cubic lead(II) titanate in Pm3̄m by DFT-PBE -> calculated lowest direct band-gap energy E_dir 1.630 eV